Calculated properties

Mg solute at the Σ5 (310)[001] STGB in bcc W, substitutional at W site, 1.26 solute atoms/nm²; PBEsol + Landauer transport (remark: the same calculation in r2SCAN missed its lab check on pure metals' clean boundaries; may not be converged); change in specific resistance relative to the clean grain boundary: 0.2 fΩ m²; AR: 1.23 fΩ m²; electron reflection coefficient R (mean): 53.8 %; areal Landauer conductance: 0.4392 ×10¹⁵ S/m²
a-SiO2 with OH:Si = 1:6 (Si36O75H6 cell), reaction Si-OH + HBr → Si-Br + H2O of one molecule with one Si-OH bond, avg. over 3 typical bond sites; r²SCAN on r²SCAN+rVV10 geometries (remark: barely checked against measurements; the glass is a bond-switching model; probably about 0.2 eV too low, to judge by coupled cluster on molecules; a higher saddle may lie on the way; at some sites a higher saddle may lie on the way); transition-state energy above the molecule's lowest state beside the bond: 1.00 eV
ZnTe (zinc telluride), Co_Zn, lowest formation energy configuration for each q; r²SCAN (remark: not checked against measurements); relaxation volume of the defect with charge -1, electron chemical potential at the VBM: -7.6 Å^3; trace of the relaxation volume tensor for q = -1, E_F at the CBM: -23.8 Å^3; rate of change of the formation energy with equibiaxial tensile strain in (001), charge -1, Fermi level at the top of the valence band: 22 meV/%; dE_f/dε for uniaxial stress ∥ [110] (ε > 0 in tension, q = -1, E_F = E_VBM, min. over orientations): 5 meV/%; upper limit over orientations of the formation energy vs. tensile strain slope, uniaxial stress along [110], charge -1, Fermi energy at the valence band edge: 17 meV/%
bare (111)-oriented rhodium surface, ordered monolayer of the alkyne C8H6 (R-C≡CH → RCC* + ½ H2, R = phenyl), 4.02 molecules/nm², 2 per cell; rev-vdW-DF2 (remark: this kind of calculation missed its lab check); coating thickness t (highest atom of the surface before coating to highest atom of the monolayer, H ignored): 5.8 Å